Calculated properties

| Crystal | Symmetry | Case | Method | Remark | Result |
|---|---|---|---|---|---|
| hydroxylated (0001) surface of α-Al$_{2}$O$_{3}$ at a bridging OH coverage of 15.3 nm⁻² | - | band of the antisymmetric deformation of CH3 bonded to C (2 modes per cell) at the reacting site after the step O-SiMe3* + ZnEt2 → O-ZnEt* + SiMe3Et (earlier: SiMe3(NMe2) binds at O-H and loses NMe2 as HNMe2), computational cell 1.4 nm² in area | PBEsol | such values missed their lab check in r2SCAN+rVV10; another conformer than in r2SCAN+rVV10; the product may have lower forms | mean harmonic wavenumber weighted by IR intensity 1417 cm-1 |
| monoclinic ZrO$_{2}$ | P2$_{1}$/c, No. 14 | Zr-site Tc (Tc$_\text{Zr}$), charge -3, spin 1, about C1 symmetry, nucleus: O with 3 Zr at 2.06 to 2.16 Å, 2.96 Å from the atom with the most spin | HSE06 | this charge is never the stable one; the ground state is unsure | ¹⁷O A$_{iso}$ -12.3 MHz; ¹⁷O anisotropic hfi parameter (A∥ − a)/2 -2.03 MHz; ¹⁷O NQCC -0.45 MHz; nuclear quadrupole coupling asymmetry η 0.18; N↑ − N↓ in the atom's Voronoi cell 0.037 electrons; s-projected spin magnetization within the atom's PAW sphere 0.003 electrons |
| amorphous Ga-Zn oxide (Ga:Zn = 5:1) | - | Ga atom (neighbours O at 1.83, 1.94, 1.94, 1.95 and 2.07 Å; nearest metal Ga at 3.16 Å; 5.96 Å from the defect) at an O vacancy holding one H (charge 0; as H on metal; the missing O was bonded to 3 Ga; nearest metals Ga at 1.5 Å, Ga at 2.9 Å, Ga at 3.1 Å, Ga at 3.2 Å and Ga at 3.3 Å) | LAK on r2SCAN geometries | not checked against measurements; a learned potential made the glass; the isotropic part lacks core polarization; this form is never the stable one in HSE06 | isotropic ⁶⁹Ga hyperfine interaction A$_{iso}$ 67.8 MHz; smallest-magnitude ⁶⁹Ga A-tensor principal value 64.1 MHz; ⁶⁹Ga hyperfine coupling A$_{yy}$ (intermediate-magnitude principal value) 64.3 MHz; principal ⁶⁹Ga hyperfine coupling constant of largest magnitude 75.0 MHz |
| Bi diffusion within the Σ5 symmetric tilt grain boundary with (210) boundary plane and [001] tilt axis in fcc Cu | - | - | r²SCAN | this method missed its lab check | vacancy-mediated migration barrier of substitutional Bi on Cu sites along [001], as an Bi–vacancy pair 1.64 eV; vacancy-mediated migration barrier of substitutional Bi on Cu sites along [1$\bar{2}$0], as an Bi–vacancy pair 1.88 eV |
| bare tetragonal SrTiO3(001), SrO-ended | - | ordered monolayer of the carboxylic acid C7H6O2 (R-COOH → RCOO* + H*, R = phenyl, H* on a surface anion) | optB88-vdW on rev-vdW-DF2 geometries | not checked against measurements; a small difference, which magnifies errors | energy change per molecule added on taking the packing density from 2.20 to 3.30 per nm² (negative if energy is released) -2.4 eV; energy change per molecule added on taking the packing density from 3.30 to 4.95 per nm² (negative if energy is released) -2.1 eV |
| amorphous In-Ga-Zn oxide (In:Ga:Zn = 2:1:1) | - | Ga atom (with a share of the trapped electrons; neighbours O at 1.84, 1.87 and 1.90 Å; nearest metal In at 2.65 Å; 1.56 Å from the defect) at an O vacancy with one H 2.6 Å away (charge -1; as H on metal; the missing O was bonded to 1 In, 1 Ga and 2 Zn; the metals nearest to the vacant site are Ga at 1.6 Å, In at 1.7 Å, Zn at 2.2 Å, Zn at 2.3 Å and Zn at 3.6 Å) | HSE06 ΔSCF on r2SCAN geometries | not checked against measurements; a learned potential made the glass; metals trap two of the electrons, and in HSE06 such forms are almost never as stable as charge +1; without the cell's charged background, about 0.2 eV higher per unit of positive charge | Ga 2p chemical shift in binding energy, referenced to the average of all Ga sites in the defect-free film -0.51 eV |
| cubic GaAs | - | Ga-Li pair (Ga$_\text{As}$–Li$_\text{i}$), q = -1, C3v | HSE06 at r2SCAN's lattice | - | shortest Li–Ga bond length at the defect (64-site supercell, single k-point) 2.443 Å |
| sinoite (Si$_{2}$N$_{2}$O) | - | Si-site Co (Co$_\text{Si}$), spin state with total moment 5 μB for defect charge 0 and 4 μB for defect charge -1 | DD-r2SCAN | such values missed their lab check | energy released on relaxing charge state 0 from the equilibrium geometry of charge state -1 to its own 0.74 eV; Huang–Rhys factor S for relaxation in charge state 0 from the geometry of charge state -1 11; ħω_eff, charge state q = 0, along the 0/-1 configuration coordinate 56 meV; energy released on relaxing charge state -1 from the equilibrium geometry of charge state 0 to its own 0.75 eV; Huang–Rhys factor S for relaxation in charge state -1 from the geometry of charge state 0 11; ħω_eff, charge state q = -1, along the 0/-1 configuration coordinate 56 meV |
| gaseous SiF(SH) | - | name: fluoro(sulfanyl)silicon | binary-encounter-Bethe (BEB) theory on Hartree-Fock orbitals with an ωB97M-V threshold | this method missed its lab check | total electron ionization (EI) cross-section maximum 7.73 Å² |
| Na-substituted polar orthorhombic ZrO$_{2}$ with Na on 6.25% of cation sites and 4.69% of the O sites vacant to compensate it | - | zero stress, one Zr$_{30}$Na$_{2}$O$_{61}$ special quasirandom structure (SQS) | r²SCAN | not checked against measurements | average high-frequency dielectric constant ε$_{∞}$ 4.82 |
| a Si vacancy with added 2 H near the interface of HfO2 on Si(001) | - | 3.1 Å into the Si from interface 1, the upper (001) face of Si against HfO2 | HSE06 | one site in one model; the passivant doesn't stay bonded at the defect; includes a wider rearrangement of the stack; its rebonding leaves an atom further out short of a bond; its depth differs with its charge; this method missed its lab check | defect level (+4/0) above E$_{V}$ of silicon 0.28 eV |
| (0001)-oriented beta-Si$_{3}$N$_{4}$ with surface concentrations of 6.0 NH$_{2}$/nm2 and 6.0 NH/nm2 | - | reaction N-SiH2(NH2)* + NH3 → N-SiH(NH2)2* + H2 (co-reactant's ligand exchange; following N-H* + SiH2(NEt2)2 → N-SiH2(NEt2)* + HNEt2 and then N-SiH2(NEt2)* + NH3 → N-SiH2(NH2)* + HNEt2; the grafted Si is bonded to one NH of the surface), simulation box cross-sectional area: 1.50 nm2 | rev-vdW-DF2//r2SCAN+rVV10 | r2SCAN+rVV10 missed its lab check on barriers | E$_{a}$ (from the adsorbed state) 1.41 eV; saddle-point energy relative to the reactant asymptote 1.03 eV; reverse energy barrier from the product state before desorption 1.59 eV |
| a-InGaZnO (In:Ga:Zn = 1:3:2) | - | O atom (bonded to 1 In, 2 Ga and 1 Zn; to 1 In, 1 Ga and 1 Zn without the defect; 3.70 Å from the defect) at an O vacancy holding one H (charge -1; as H on metal; the missing O was bonded to 2 Ga and 2 Zn; nearest metals Ga at 1.8 Å, Zn at 2.2 Å, Ga at 2.4 Å, Zn at 3.3 Å and Ga at 3.6 Å) | HSE06 on r2SCAN geometries | such values missed their lab check; a learned potential made the glass; metals trap two of the electrons, and in HSE06 such forms are almost never as stable as charge +1 | NQCC C_Q for ¹⁷O 3.12 MHz |
| a shorted capacitor of tetragonal (P4mm) PbTiO3 (001) between Au(001) electrodes | - | 17 cation planes thick, ending in PbO, fcc Au strained to fit the film, abrupt single-domain model, planes counted from the interface that the polarization points away from | r2SCAN+rVV10 | not checked against measurements; the electrode is strained by up to 5.7% | out-of-plane polar off-centering of cations relative to anions in cation plane 13 0.31 Å; out-of-plane polar off-centering of cations relative to anions in cation plane 14 0.25 Å; out-of-plane polar off-centering of cations relative to anions in cation plane 15 0.31 Å; out-of-plane polar off-centering of cations relative to anions in cation plane 16 0.24 Å; out-of-plane polar off-centering of cations relative to anions in cation plane 17 0.33 Å |
| a-InGaZnO (In:Ga:Zn = 5:1:6) | - | O atom (bonded to 2 In and 2 Zn; 3.18 Å from the defect) at an O vacancy holding two H (charge +2; as one H on metal and a hydroxyl; the missing O was bonded to 1 In and 2 Zn; nearest metals Zn at 1.9 Å, Zn at 2.0 Å, In at 2.2 Å, Zn at 2.7 Å and Zn at 3.1 Å) | LAK on r2SCAN geometries | such values missed their lab check; a learned potential made the glass | NQCC C_Q for ¹⁷O 1.73 MHz |
| CHOH adsorbed on the (211) face of iridium already covered with 1.6 cyclopentadienyl ligands per square nanometer | - | slab area 1.82 × 10⁻¹⁴ cm² per cell | r2SCAN+rVV10//rev-vdW-DF2 | the same calculation in rev-vdW-DF2 missed its lab check on clean surfaces; the clean surface's cell may differ in width | E$_{ads}$ − E$_{ads}$(clean surface), positive if weaker -0.01 eV |